DFT results

[r2SCAN meta-GGA] γ-Na2MoO4, substitutional Nb on the Mo site, substituted fraction x = 1/4: theoretical widest gap near the Fermi level = 4.189 eV, theoretical gap between filled and empty levels = 0.036 eV; vs lab value: undoped Na2MoO4 (Fd-3m): optical gap 4.57 eV (absorption edge from [F(R)hv]^2 plot, UV-Vis diffuse reflectance)
[HSE12] SrLaAgSe3 (space group C2/m, no. 12), substitutional Y on the La site, substituted fraction x = 1/6: theoretical widest gap near the Fermi level = 2.099 eV, theoretical gap between filled and empty levels = 2.099 eV
[r2SCAN meta-GGA] NaFeAlH6 (space group P312, no. 149), neutral vacant Fe site, simulation box of 72 atoms: theoretical widest gap near the Fermi level = 1.485 eV
[HSE06 hybrid DFT] ordered Hg0.5Zn0.5Te (space group P2, no. 3), substitutional Li on the Zn site (site 2 of 2), substituted fraction x = 1/6: theoretical widest gap near the Fermi level = 1.096 eV, theoretical gap between filled and empty levels = 0.000 eV
[HSE06 hybrid DFT] ordered Cd0.125Zn0.875Se0.125Te0.875 (space group Pm, no. 6): theoretical widest gap near the Fermi level = 1.719 eV, theoretical gap between filled and empty levels = 1.719 eV
[HSE06 hybrid DFT] BaRhBiO6 (space group P312, no. 149), neutral native O interstitial, simulation box of 27 atoms (remark: doubtful): theoretical widest gap near the Fermi level = 1.197 eV
[r2SCAN+D3(BJ)] ordered In0.875Ga0.125Se, neutral Ga-on-Se antisite (site 3 of 4) in a sheet, simulation box of 32 atoms (remark: doubtful): theoretical widest gap near the Fermi level = 0.450 eV
[HSE06 hybrid DFT] ordered Ba0.5Ca0.5SnO3 (space group Pmn21, no. 31): theoretical widest gap near the Fermi level = 3.412 eV, theoretical gap between filled and empty levels = 3.412 eV
[rev-vdW-DF2] ordered In0.25Al0.75As0.25Sb0.75 (space group Amm2, no. 38): theoretical widest gap near the Fermi level = 0.331 eV, theoretical gap between filled and empty levels = 0.331 eV
[HSE06 hybrid DFT] NaHCN2 (space group Pbcm): theoretical widest gap near the Fermi level = 5.428 eV, theoretical gap between filled and empty levels = 5.428 eV
[evGW0@r2SCAN] TlAlMo2O8 (space group P-3m1, no. 164): theoretical widest gap near the Fermi level = 6.911 eV, theoretical gap between filled and empty levels = 6.911 eV
[HSE06 hybrid DFT] BaSrZnAs2 (space group Cmc21), neutral As vacancy (6-fold site), 30-atom cell: theoretical widest gap near the Fermi level = 0.591 eV, theoretical gap between filled and empty levels = 0.000 eV
[DD-PBE0] NaBa3TaO6 (space group R-3c, no. 167), substitutional Sb on the Ta site, substituted fraction x = 1/4: theoretical widest gap near the Fermi level = 5.844 eV, theoretical gap between filled and empty levels = 5.844 eV
[HSE06 hybrid DFT] Rb4AuBr3 (space group Cmmm, no. 65), neutral Au-on-Br antisite (site 2 of 2), simulation box of 32 atoms: theoretical widest gap near the Fermi level = 3.797 eV, theoretical gap between filled and empty levels = 3.797 eV
[HSE06 hybrid DFT] CsVCl6 (space group F-43m, no. 216): theoretical widest gap near the Fermi level = 2.157 eV, theoretical gap between filled and empty levels = 2.157 eV
[v2-sregTM] RbLuO2 (space group P63/mmc, no. 194): theoretical widest gap near the Fermi level = 3.496 eV, theoretical gap between filled and empty levels = 3.496 eV
[M06-SX] AlSiCN (space group P3m1, no. 156): theoretical widest gap near the Fermi level = 4.529 eV, theoretical gap between filled and empty levels = 4.529 eV
[HSE06 hybrid DFT] ordered In0.5Ga0.5Te, neutral Te-on-Ga antisite in a sheet, simulation box of 36 atoms: theoretical widest gap near the Fermi level = 0.639 eV, theoretical gap between filled and empty levels = 0.000 eV
[r2SCAN+rVV10] ordered MnClBr0.5I0.5 (space group Cm, no. 8), substitutional Ag on the Mn site (next to 3 Br and 3 Cl), substituted fraction x = 1/8 (remark: doubtful: the moment doesn't fit the electron count, so bands are partly filled on this k-mesh): theoretical widest gap near the Fermi level = 1.945 eV, theoretical gap between filled and empty levels = 0.000 eV
[DD-r2SCANH] rhombohedral BiAlO3 (space group R3c, no. 161), substitutional As on the Al site, substituted fraction x = 1/8: theoretical widest gap near the Fermi level = 3.150 eV, theoretical gap between filled and empty levels = 3.150 eV
[HSEsol] Na3VBr6 (space group C2, no. 5), neutral vacant Na site (site 2 of 3), simulation box of 30 atoms (remark: doubtful): theoretical widest gap near the Fermi level = 0.901 eV
[r2SCANh] Rh2O3(II)-type Fe2O3, substitutional Co on the Fe site, substituted fraction x = 1/16: theoretical widest gap near the Fermi level = 1.702 eV, theoretical gap between filled and empty levels = 1.702 eV, net spin moment of the cell = 75 μB, largest spin moment on one atom = 4.155 μB; vs lab value: Fe2O3 (hematite, R-3c): band gap 2.3 eV (298 K, n-type)
[HSE06 hybrid DFT] KMnF3 (space group Pnma, no. 62), substitutional O on the F site (3-fold site), 8.33% O-doped (remark: not the ground state; doubtful: this method may have relaxed the cell to another structure than the given one): theoretical widest gap near the Fermi level = 2.059 eV, theoretical gap between filled and empty levels = 2.059 eV
[DFT-LDA] InGa5Al2P8 (space group Pm), neutral H interstitial, 32-atom cell: theoretical widest gap near the Fermi level = 0.936 eV, theoretical gap between filled and empty levels = 0.000 eV